## orthorhombic ordered Cd0.375Hg0.375Zn0.25Se in Cmm2, no. 35, +0.8% isotropic strain within the (001) plane
r2SCAN meta-GGA results
computed min. direct gap: 0.453 eV

## cubic PtHfSi in F-43m, no. 216
TASK results
computed min. direct gap: 2.866 eV

## ZnSO4 in F-43m, at 1.5 GPa
r2SCAN meta-GGA results
computed min. direct gap: 5.468 eV

## AlIn2GaN4 in Cm
TPSS results
computed min. direct gap: 0.660 eV

## Al2PAs in R3m, -3% uniaxial strain along [0001]
DFT (PBEsol) results
computed min. direct gap: 1.871 eV

## hexagonal GeSi4C7 in P-6, no. 174, under +0.75% shear between [11-20] and [1-100]
HSE06@PBE results
computed min. direct gap: 0.783 eV

## In4Al2As3Sb3 in C2
r²SCAN+rVV10 results
computed min. direct gap: 0.569 eV

## monoclinic GeSi2N4 in Pm, no. 6, (010)-plane biaxial strain: -2.25%, cell clamped out of plane
HSE06@PBE results
computed min. direct gap: 5.471 eV